compound, symmetry, case, functional, remark, result
Ni2Ge, P63/mmc, -, r2SCAN, -, density of states within about 0.2 eV of the Fermi level 0.582 states/eV per atom
LaKF4 (lanthanum potassium fluoride), P4/mmm, -, r2SCAN, -, shear modulus (Hill average) 29.76 GPa; Young's modulus (Hill average) 76.56 GPa; elastic constant C11 132.8 GPa; elastic constant C12 47.62 GPa; elastic constant C13 32.09 GPa
GeBiTe3, R-3, -, MACE-MPA-0+D3(BJ) (machine-learned potential), -, bulk modulus 33 GPa
GeTiO3, P4mm, at 16 GPa, AM05, doubtful, mean electron effective mass 0.86 m_e